Simulation summary

Hg2Zn5Te7 [I-4m2] | r²SCAN | a 4.402 Å | length of lattice vector c 43.98 Å